{"formula": "ZrSiS", "sg": "#129", "case": "-2% biaxial strain in the (110) plane", "xc": "r2SCAN meta-GGA", "strain normal to the (110) plane [%]": 0.904}
{"formula": "K3NiO2", "sg": "#136", "case": "-3% biaxial strain in the (110) plane", "xc": "DFT (PBEsol)", "strain normal to the (110) plane [%]": 1.545}
{"formula": "Ta6Mo", "sg": "#139", "case": "-4.5% biaxial strain in the (110) plane", "xc": "r2SCAN meta-GGA", "strain normal to the (110) plane [%]": 5.359}
{"formula": "Mn2Ga5", "sg": "P4/mbm", "case": "+1.2% biaxial strain in the (110) plane", "xc": "DFT (PBEsol)", "strain normal to the (110) plane [%]": -0.591}